Calculated properties

According to r2SCAN ΔSCF on r2SCAN+rVV10 geometries, an N atom (in N2; bonded to N) of reacted N2O (split into N2 (on Ti) and O (on Si and Ti)) on clean (001) face of TiSi₂ in the C54 structure (adsorbed at a surface density of 0.64 × 10¹⁴ per cm²) (remark: not checked against measurements; the thin slab distorts; the surface is metastable, as it has a lower form; other products may be lower) has a core-level N 1s binding-energy shift (relative to N bonded to N in gaseous N2O, after adding the adsorbate-free surface's work function) of -5.85 eV, an initial-state part of the N 1s shift (relative to N bonded to N in gaseous N2O, after adding the adsorbate-free surface's work function) of -0.16 eV and a final-state (screening) part of the N 1s shift (relative to N bonded to N in gaseous N2O, after adding the adsorbate-free surface's work function) of -5.69 eV.
According to r2SCAN ΔSCF on r2SCAN+rVV10 geometries, an N atom (bonded to 2 C and Mo, and to Si of the surface) of intact adsorbed Mo(NMe2)4 on a-Si₃N₄ with 4.3 NH₂ sites and 4.3 NH sites per nm² of surface (adsorbed at a surface density of 0.86 × 10¹⁴ per cm²) (remark: not checked against measurements; one small patch, and a learned potential made the glass; the surface is metastable, as it has a lower form; partly dissociated, with a bond stretched by over 18%; a bond of the surface opens) has a core-level N 1s binding-energy shift (relative to N bonded to 2 C and Mo in gaseous Mo(NMe2)4) of 0.46 eV, an initial-state part of the N 1s shift (relative to N bonded to 2 C and Mo in gaseous Mo(NMe2)4) of 1.19 eV and a final-state (screening) part of the N 1s shift (relative to N bonded to 2 C and Mo in gaseous Mo(NMe2)4) of -0.73 eV.
According to r2SCAN ΔSCF on r2SCAN+rVV10 geometries, an N atom (bonded to 2 C and Si, and to Ga of the surface) of intact adsorbed SiH(NMe2)3 on InGaZnO₄ (amorphous, 6.9 surface OH per nm²) (adsorbed at a surface density of 0.86 × 10¹⁴ per cm²) (remark: not checked against measurements; one small patch, and a learned potential made the glass; the surface is metastable, as it has a lower form; at best metastable, as a reacted form is lower) has a core-level N 1s binding-energy shift (relative to N bonded to 2 C and Si in gaseous SiH(NMe2)3) of 0.37 eV, an initial-state part of the N 1s shift (relative to N bonded to 2 C and Si in gaseous SiH(NMe2)3) of 1.68 eV and a final-state (screening) part of the N 1s shift (relative to N bonded to 2 C and Si in gaseous SiH(NMe2)3) of -1.31 eV.
According to r2SCAN ΔSCF on r2SCAN+rVV10 geometries, an N atom (in a molecule with no bond to the surface; bonded to 2 C and Sn) of intact adsorbed Sn(NMe2)4 on α-cristobalite SiO2(101) with 4.9 single silanols per nm² (coverage 0.61 per nm²) (remark: not checked against measurements) has a core-level N 1s binding-energy shift (relative to N bonded to 2 C and Sn in gaseous Sn(NMe2)4) of 0.88 eV, an initial-state part of the N 1s shift (relative to N bonded to 2 C and Sn in gaseous Sn(NMe2)4) of 1.43 eV and a final-state (screening) part of the N 1s shift (relative to N bonded to 2 C and Sn in gaseous Sn(NMe2)4) of -0.55 eV.
At the RPBE ΔSCF on r2SCAN+rVV10 geometries level, an N atom (in C11H24N3Zr, which has no bond to the surface; bonded to H, 2 C and Zr) of reacted ZrCp(NMe2)3 (turned into C11H24N3Zr (with H from the slab, with no bond to the surface)) on ruthenium (0001) bearing a complete H adlayer in the fcc positions (adsorbed at a surface density of 0.99 × 10¹⁴ per cm²) (remark: not checked against measurements; other products may be lower; the hole is probably overscreened in this small cell; a charge-transfer final state, so the main line may lie higher) shows a core-level N 1s binding-energy shift (relative to N bonded to 2 C and Zr in gaseous ZrCp(NMe2)3, after adding the adsorbate-free surface's work function) of 2.67 eV.
At the RPBE ΔSCF on r2SCAN+rVV10 geometries level, an N atom (bonded to O, and to Ru of the surface) of intact adsorbed NO on pristine RuAl (110) facet (adsorbed at a surface density of 1.00 × 10¹⁴ per cm²) (remark: not checked against measurements; at best metastable, as a reacted form is lower) shows a core-level N 1s binding-energy shift (relative to N bonded to 3 H in gaseous NH3, after adding the adsorbate-free surface's work function) of -0.70 eV.
At the PBEsol ΔSCF on r2SCAN+rVV10 geometries level, an N atom (in C10H28N5Ta; bonded to 2 C and Ta; N-C 1.32 to 1.47 Å, N-Ta 2.23 Å) of reacted Ta(NMe2)5 (split into C10H28N5Ta (on Ir and O) and 2 × H (on Ir)) on (2×2) phase of fcc-site O on Ir(111) at 1/4 ML coverage (adsorbed at a surface density of 0.98 × 10¹⁴ per cm²) (remark: not checked against measurements; other products may be lower) shows a core-level N 1s binding-energy shift (relative to N bonded to 2 C and Ta in gaseous Ta(NMe2)5, the mean over its unlike such atoms, after adding the adsorbate-free surface's work function) of 0.40 eV.
According to HSE06 ΔSCF on r2SCAN geometries, Sb on Ga's site in wurtzite GaN (P63mc) (charge 0, atom: N with 3 Ga at 1.94 to 1.97 Å and 1 Sb at 2.09 Å, 2.1 Å from the defect) (remark: such values missed their lab check) has a core-level N 1s binding-energy shift (relative to the perfect crystal) of 0.10 eV.
According to HSE06 ΔSCF on r2SCAN geometries, a vacancy of O in Si2N2O (Cmc21) (charge 0, atom: N with 3 Si at 1.73 to 1.76 Å, 2.5 Å from the defect) (remark: such values missed their lab check) has a core-level N 1s binding-energy shift (relative to the perfect crystal) of -0.04 eV.
According to PBEsol ΔSCF on r2SCAN geometries, Ru at the Al position (Ru(Al)) in AlN (aluminium nitride) (charge +1, atom: N with 3 Al at 1.91 to 1.92 Å and 1 Ru at 1.95 Å, 1.9 Å from the defect) (remark: such values missed their lab check) has a core-level N 1s binding-energy shift (relative to the perfect crystal) of 1.00 eV.
According to r2SCAN ΔSCF, the C–N complex (C(O)–N(O)) in monoclinic hafnium dioxide (charge +3, on the O site with 3 Hf at 2.04 to 2.14 Å, atom: N with 1 C at 1.18 Å and 3 Hf at 2.33 to 2.77 Å, part of the defect) (remark: such values missed their lab check) has a core-level N 1s binding-energy shift (relative to N on O's site at charge -1) of 4.93 eV, an initial-state part of the N 1s shift (relative to N on O's site at charge -1) of 4.30 eV and a final-state (screening) part of the N 1s shift (relative to N on O's site at charge -1) of 0.63 eV.
At the r2SCAN ΔSCF on r2SCAN+rVV10 geometries level, an N atom (in H3N2; bonded to H and N, and to 2 Mo of the surface) of the adsorbed product of the step N2H4 → NHNH2* + H* (N2H4 dissociates at a bond to H) on bare Mo(110) (coverage 0.89 per nm²) (remark: not checked against measurements; the product may have lower forms) shows a core-level N 1s binding-energy shift (relative to N bonded to 2 H and N in gaseous N2H4, after adding the adsorbate-free surface's work function) of -2.08 eV, an initial-state part of the N 1s shift (relative to N bonded to 2 H and N in gaseous N2H4, after adding the adsorbate-free surface's work function) of 1.97 eV and a final-state (screening) part of the N 1s shift (relative to N bonded to 2 H and N in gaseous N2H4, after adding the adsorbate-free surface's work function) of -4.05 eV.